pristine α-Al2O3(0001), surface Al atom (bonded to 3 O and H; 0.2 Å above the adsorbate-free surface's top heavy atom) beside reacted SiHMe3 (split into C2H7Si (on Al and O) and CH3 (on Al)), coverage 0.73 per nm²; r²SCAN+rVV10 (remark: other products may be lower); shortest bond length Al-O: 1.70 Å; longest bond length Al-O: 1.72 Å; bond length Al-H: 1.78 Å